First-principles data

Calculations on Ta substituted at the Cu position in non-crystalline Cu<sub>50</sub>Ta<sub>50</sub> (averaged over sites) with PBEsol on r2SCAN geometries (remark: not checked against measurements; a learned potential made the glass; only 1 site gave a value; sites were chosen for an easy hop of the host's atom) yield a solute–vacancy binding energy for an adjacent Cu vacancy (positive = attraction) of -0.13 eV.